DFT results

Pd5CuGa6 (Cmmm)
functional: PET-OMat-S (machine-learned potential)
remark: without LO-TO splitting
highest-frequency Γ mode without LO–TO splitting: 179 cm-1

LaAuCu2 (R3m)
functional: MACE-MPA-0 (machine-learned potential)
remark: without LO-TO splitting
highest-frequency Γ mode without LO–TO splitting: 176 cm-1

Mg3SnSe4 (I-42m)
functional: PET-MAD-S 1.6 (machine-learned potential)
remark: without LO-TO splitting
highest-frequency Γ mode without LO–TO splitting: 287 cm-1

V4AuCuC2 (#187)
functional: PET-OMAD-S (machine-learned potential)
remark: without LO-TO splitting
highest-frequency Γ mode without LO–TO splitting: 712 cm-1

Zr2Sn (#140)
functional: PET-OMat-S (machine-learned potential)
remark: without LO-TO splitting
highest-frequency Γ mode without LO–TO splitting: 245 cm-1

YWO4 (#15)
functional: SevenNet-0 (machine-learned potential)
remark: without LO-TO splitting
highest-frequency Γ mode without LO–TO splitting: 699 cm-1

RhPt2Cu8 (#12)
functional: DFT (PBEsol)
remark: without LO-TO splitting
highest-frequency Γ mode without LO–TO splitting: 243 cm-1

RuPt2Au (#166)
functional: DFT (PBEsol)
remark: without LO-TO splitting
highest-frequency Γ mode without LO–TO splitting: 219 cm-1